DFT-LDA run on In2PAs(11-20) surface [R-3m], 7.8 Å film finished: work function = 4.9 eV
DFT (PBE) run on Pt10AuAlP2 [Pmmm] finished: lattice constant a = 3.910 Å, lattice constant b = 7.088 Å, lattice constant c = 7.901 Å, density = 16.96 g/cm³, mean distance to the nearest neighbour = 2.519 Å, mean distance from P to its 8 nearest neighbours = 2.442 Å
vdW-DF-cx run on α-MoB2 [P6/mmm], (11-20) surface, 6.0 Å film finished: density of states within about 0.2 eV of the Fermi level = 0.517 states/eV per atom
DFT (PBEsol) run on Cd4Hg4Te7Se [P3m1] finished: formation energy = -0.3 eV/atom
r2SCAN meta-GGA run on CoNi(11-20) surface [P-6m2], 6.1 Å film finished: work function = 4.4 eV
DFT (PBE) run on CdSiCTe [P3m1] finished: density of states within about 0.2 eV of the Fermi level = 0.249 states/eV per atom, mean Fermi velocity = 3.277 10⁵ m/s
PBE+D3(BJ) run on Au2SO4 [Fddd], freestanding sheet, 2 layers finished: ionization energy = 5.7 eV
PBE+D3(BJ) run on kochkarite (PbBi4Te7) [P-3m1] finished: lattice constant a = 4.416 Å, lattice constant c = 23.87 Å; vs measured: a = 4.426, c = 23.892 Å (kochkarite)
DFT (PBE) run on Cu2GaAlS4 [I-4], neutral Cu_{Ga} center, 32-atom cell (remark: doubtful) finished: net spin moment of the cell = 0.259 μB, largest spin moment on one atom = 0.026 μB
BLYP run on NiZn, film, in (110) orientation,, about 8 Å thick, with Mn for the outermost Zn finished: net magnetic moment = 1.1 μB/atom
DFT-LDA run on Al2PSb [P-4m2], Cd_{Al} center, 1 in 16 finished: calculated widest gap near the Fermi level = 0.297 eV, calculated gap between filled and empty levels = 0.000 eV
DFT (PBE) run on RhO2(100) surface [P42/mnm], 11.2 Å film (remark: doubtful: it includes the strain energy of another functional's geometry) finished: surface energy = 1.5 J/m2